DFT results

Crystal; Symmetry; Case; Theory; Remark; E_surf [J/m2]
Zn2CuAu; Pmmn, No. 59; (100) surface, 4.4 Å thick layer; GGA-PBEsol; -; 1.0
YAl; Cmcm; (001) surface, 6.6 Å film; HSE12+SOC; doubtful: it includes the strain energy of another functional's geometry; 1.2
Cd2HgSe2Te; Cm; (010) surface, 6.6 Å film; HSE; -; 0.2
Sn2Pd4Ca; I4/mcm, No. 140; (101) surface, 11.6 Å thick layer; HSE; doubtful: it includes the strain energy of another functional's geometry; 1.1
TaMoSi2C4; P3m1; (11-20) surface, 6.3 Å film; HSE; doubtful: it includes the strain energy of another functional's geometry; 2.1
HgBeS2; Pna2_1, No. 33; (100) surface, 16.0 Å thick layer; TM; doubtful: it includes the strain energy of another functional's geometry; 0.4
La2BiTe; I41/amd; (001) surface, 9.7 Å film; r²SCAN+SOC; -; 0.5
MoTi4HfN6; C2/m, No. 12; (110) surface, 8.6 Å thick layer; SOGGA; doubtful: it includes the strain energy of another functional's geometry; 2.4
AlCa2Sr; P4mm, No. 99; (110) surface, 8.2 Å thick layer; AM05; doubtful: it includes the strain energy of another functional's geometry; 0.7
IrCa2Sr; Cmcm, No. 63; (001) surface, 9.2 Å thick layer; r²SCAN+SOC; doubtful: it includes the strain energy of another functional's geometry; 0.5
Mn2SrC2; I4/mmm, No. 139; (100) surface, 7.1 Å thick layer; SevenNet-l3i5 (machine-learned potential); -; 1.5
Sr8N4O; F-43m, No. 216; (001) surface, 5.4 Å thick layer; MACE-MPA-0+D3(BJ) (machine-learned potential); -; 0.4